Calculated properties

According to PBEsol, trigonal PdAuIn<sub>2</sub> (P-3m1) has an energy of formation of -0.3 eV per atom.
At the PET-OMat-S (machine-learned potential) level, Ta2TiWC3 (R3m) shows an energy of formation of -0.5 eV per atom.